Simulation summary

## Tl₄MnSnF₁₂ (R3̄m), external pressure of 6 GPa
vdW-DF-cx results
mh* (harmonic average over directions): 1.590 mₑ
maximum local spin moment: 2.599 μ_B